First-principles data

Task: estimate the r2SCAN+rVV10 result for GaTlSe₂ (I4/mcm, #140).
Answer: largest principal effective mass of holes 5.583 m_e, vertical energy spacing from the valence band edge to the next band below 0.77 eV, averaged effective mass of the heavier carrier type (electron or hole) 0.58 m_e and contrast between the preferred directions of electrons and holes 17.6

Task: estimate the r²SCAN result for BiLiO₂ (Pccm, #49).
Answer: largest principal effective mass of holes 5.62 m_e, vertical energy spacing from the valence band edge to the next band below 0.28 eV, closest approach in energy of the next band to the lowest conduction band in the vicinity of the CBM 0.05 eV, minimum VB1–VB2 splitting over states near the VBM 0.06 eV, energy of the lowest opposite-spin conduction state above the conduction band minimum 0.00 eV and energy separation between the VBM and the opposite-spin valence band edge 0.00 eV

Q: What does r2SCAN+rVV10 give for HgAg₂SI₂ (Cmc2₁, #36)?
A: The largest principal effective mass of holes is 2.19 m_e, the vertical energy spacing from the valence band edge to the next band below is 0.13 eV, the closest approach in energy of the next band to the lowest conduction band in the vicinity of the CBM is 1.00 eV and the minimum VB1–VB2 splitting over states near the VBM is 0.04 eV.

Task: estimate the r2SCAN+rVV10 result for Sc₂SrPo₄ (P2/c, #13).
Answer: largest principal effective mass of holes 1.16 m_e, vertical energy spacing from the valence band edge to the next band below 0.03 eV, closest approach in energy of the next band to the lowest conduction band in the vicinity of the CBM 0.00 eV and minimum VB1–VB2 splitting over states near the VBM 0.01 eV

Task: estimate the r2SCAN+rVV10 result for 2H-PbI₂.
Answer: largest principal effective mass of holes 1.21 m_e, vertical energy spacing from the valence band edge to the next band below 0.80 eV, closest approach in energy of the next band to the lowest conduction band in the vicinity of the CBM 0.80 eV, minimum VB1–VB2 splitting over states near the VBM 0.68 eV and mean conduction-band effective mass parallel to the layers 0.27 m_e

Q: What does r2SCAN+rVV10 give for RhPtSeBr₅ (P1̄, #2)?
A: The largest principal effective mass of holes is 4.01 m_e, the vertical energy spacing from the valence band edge to the next band below is 0.28 eV, the closest approach in energy of the next band to the lowest conduction band in the vicinity of the CBM is 0.16 eV, the minimum VB1–VB2 splitting over states near the VBM is 0.08 eV, the lightest in-plane electron effective mass is 0.64 m_e and the conduction-band effective mass ratio in the layer plane (heaviest to lightest direction) is 10.7.

Task: estimate the r2SCAN+rVV10 result for ordered AgIn₀.₅Al₀.₅Te₂ (I4̄, #82).
Answer: largest principal effective mass of holes 0.67 m_e, vertical energy spacing from the valence band edge to the next band below 0.10 eV, closest approach in energy of the next band to the lowest conduction band in the vicinity of the CBM 1.16 eV, minimum VB1–VB2 splitting over states near the VBM 0.03 eV, energy of the lowest opposite-spin conduction state above the conduction band minimum 0.00 eV and energy separation between the VBM and the opposite-spin valence band edge 0.00 eV

Q: What does r2SCAN+rVV10 give for ThSe2Cl2 (C2/m) (remark: or more)?
A: The largest principal effective mass of holes is 50 m_e.

Q: What does r2SCAN+rVV10 give for Be₂ZnI₄Cl₂ (Ibam, #72)?
A: The largest principal effective mass of holes is 22.97 m_e, the vertical energy spacing from the valence band edge to the next band below is 0.13 eV, the closest approach in energy of the next band to the lowest conduction band in the vicinity of the CBM is 0.47 eV, the minimum VB1–VB2 splitting over states near the VBM is 0.00 eV, the energy of the lowest opposite-spin conduction state above the conduction band minimum is 0.00 eV and the energy separation between the VBM and the opposite-spin valence band edge is 0.00 eV.

Q: What does r2SCAN+rVV10 give for beta-TeI?
A: The largest principal effective mass of holes is 1.54 m_e, the DOS effective mass m_d* for holes is 1.44 m_e, the vertical energy spacing from the valence band edge to the next band below is 0.12 eV, the minimum VB1–VB2 splitting over states near the VBM is 0.01 eV and the averaged effective mass of the heavier carrier type (electron or hole) is 1.23 m_e.

Q: What does r²SCAN give for Y₂O₂CN₂ (P3̄m1, #164)?
A: The largest principal effective mass of holes is 3.48 m_e, the vertical energy spacing from the valence band edge to the next band below is 0.05 eV, the smallest direct gap between the first and second conduction bands near the band edge is 1.19 eV and the minimum VB1–VB2 splitting over states near the VBM is 0.00 eV.

Q: What does r2SCAN+rVV10 give for HfMgTl₂Se₄ (C2/c, #15)?
A: The largest principal effective mass of holes is 0.59 m_e, the vertical energy spacing from the valence band edge to the next band below is 1.02 eV, the closest approach in energy of the next band to the lowest conduction band in the vicinity of the CBM is 0.00 eV, the minimum VB1–VB2 splitting over states near the VBM is 0.93 eV, the energy of the lowest opposite-spin conduction state above the conduction band minimum is 0.00 eV and the energy separation between the VBM and the opposite-spin valence band edge is 0.00 eV.

Q: What does r2SCAN+rVV10 give for ordered Ge₀.₅Si₀.₅As (P6₃/mmc, #194)?
A: The largest principal effective mass of holes is 0.715 m_e, the vertical energy spacing from the valence band edge to the next band below is 0.96 eV, the averaged effective mass of the heavier carrier type (electron or hole) is 0.27 m_e and the contrast between the preferred directions of electrons and holes is 6.2.

Task: estimate the r2SCAN+rVV10 result for RbH (Pm-3m).
Answer: largest principal effective mass of holes 0.55 m_e, vertical energy spacing from the valence band edge to the next band below 3.00 eV, closest approach in energy of the next band to the lowest conduction band in the vicinity of the CBM 2.80 eV, minimum VB1–VB2 splitting over states near the VBM 3.00 eV, averaged effective mass of the heavier carrier type (electron or hole) 0.55 m_e and electron–hole mass asymmetry (larger mean mass divided by smaller) 1.34

Q: What does r²SCAN give for Cd₂Rb₂Si₂O₇ (P3̄1m, #162)?
A: The largest principal effective mass of holes is 8.62 m_e, the vertical energy spacing from the valence band edge to the next band below is 0.44 eV, the closest approach in energy of the next band to the lowest conduction band in the vicinity of the CBM is 3.77 eV, the minimum VB1–VB2 splitting over states near the VBM is 0.26 eV, the energy of the lowest opposite-spin conduction state above the conduction band minimum is 0.00 eV and the energy separation between the VBM and the opposite-spin valence band edge is 0.00 eV.

Q: What does r²SCAN give for V₂ThPbO₈ (I4̄, #82)?
A: The largest principal effective mass of holes is 3.45 m_e, the vertical energy spacing from the valence band edge to the next band below is 1.08 eV, the closest approach in energy of the next band to the lowest conduction band in the vicinity of the CBM is 0.17 eV, the minimum VB1–VB2 splitting over states near the VBM is 0.84 eV and the complexity factor N_v*K* for electrons is 0.8.

Q: What does r²SCAN give for double perovskite InBa₂SbO₆?
A: The largest principal effective mass of holes is 2.07 m_e, the vertical energy spacing from the valence band edge to the next band below is 0.00 eV, the smallest direct gap between the first and second conduction bands near the band edge is 3.80 eV, the minimum VB1–VB2 splitting over states near the VBM is 0.00 eV, the energy of the lowest opposite-spin conduction state above the conduction band minimum is 0.00 eV and the energy separation between the VBM and the opposite-spin valence band edge is 0.00 eV.

Task: estimate the r²SCAN result for NaGeSbO5 (C2/c).
Answer: largest principal effective mass of holes 5.53 m_e, vertical energy spacing from the valence band edge to the next band below 0.39 eV, smallest direct gap between the first and second conduction bands near the band edge 2.86 eV and minimum VB1–VB2 splitting over states near the VBM 0.24 eV

Q: What does r2SCAN+rVV10 give for LiCrTe2 (P-3m1)?
A: The largest principal effective mass of holes is 1.18 m_e, the vertical energy spacing from the valence band edge to the next band below is 0.26 eV, the closest approach in energy of the next band to the lowest conduction band in the vicinity of the CBM is 0.18 eV and the minimum VB1–VB2 splitting over states near the VBM is 0.00 eV.

Q: What does r²SCAN give for BeZn₂Te₃ (Cc, #9)?
A: The largest principal effective mass of holes is 0.613 m_e, the vertical energy spacing from the valence band edge to the next band below is 0.01 eV and the complexity factor N_v*K* for electrons is 2.6.

Q: What does r²SCAN give for SrBaGeO₄ (Pnma, #62)?
A: The largest principal effective mass of holes is 10.91 m_e, the vertical energy spacing from the valence band edge to the next band below is 0.08 eV, the closest approach in energy of the next band to the lowest conduction band in the vicinity of the CBM is 0.88 eV, the minimum VB1–VB2 splitting over states near the VBM is 0.00 eV, the energy of the lowest opposite-spin conduction state above the conduction band minimum is 0.00 eV and the energy separation between the VBM and the opposite-spin valence band edge is 0.00 eV.

Q: What does r²SCAN give for CdMg₂P₂ (P3̄m1, #164)?
A: The largest principal effective mass of holes is 1.74 m_e, the vertical energy spacing from the valence band edge to the next band below is 0.53 eV, the closest approach in energy of the next band to the lowest conduction band in the vicinity of the CBM is 1.61 eV, the minimum VB1–VB2 splitting over states near the VBM is 0.22 eV, the energy of the lowest opposite-spin conduction state above the conduction band minimum is 0.00 eV and the energy separation between the VBM and the opposite-spin valence band edge is 0.00 eV.

Q: What does r2SCAN+rVV10 give for NbS₂I₂ (P1̄, #2)?
A: The largest principal effective mass of holes is 4.97 m_e, the vertical energy spacing from the valence band edge to the next band below is 0.61 eV, the closest approach in energy of the next band to the lowest conduction band in the vicinity of the CBM is 0.46 eV, the minimum VB1–VB2 splitting over states near the VBM is 0.51 eV and the average in-plane hole effective mass is 2.61 m_e.

Task: estimate the r2SCAN+rVV10 result for BiOAt (Pnma, #62).
Answer: largest principal effective mass of holes 3.94 m_e, vertical energy spacing from the valence band edge to the next band below 0.34 eV, closest approach in energy of the next band to the lowest conduction band in the vicinity of the CBM 0.00 eV and minimum VB1–VB2 splitting over states near the VBM 0.00 eV